compound & space group & case & method & remark & result \\
\hline
GaAgMgBa & R3m & Mg$_{\mathrm{Ba}}$[0] center, 32-atom host supercell, chemical potentials taken from the elemental phases & hybrid DFT (HSE06) & doubtful: it includes the strain energy of another functional's geometry & formation energy 1.06 eV \\
Au$_3$Ni$_2$Ti$_3$ & P$\bar{6}$2m & Hf$_{\mathrm{Ti}}$ center, substituted fraction x = 1/9 & optB88-vdW & doubtful: it includes the strain energy of another functional's geometry & substitution energy -0.36 eV \\